First-principles data

RuO(EtCp) adsorbed on Ru(0001) | rev-vdW-DF2 | nearest-neighbor distance from adsorbate Ru to surface Ru: 2.45 Å | closest O(ads)–Ru(surf) contact: 2.01 Å | maximum C-C bond length within the adsorbate: 1.52 Å | longest ruthenium-carbon bond length in the adsorbate: 2.27 Å | r(Ru–O) within the adsorbate: 2.02 Å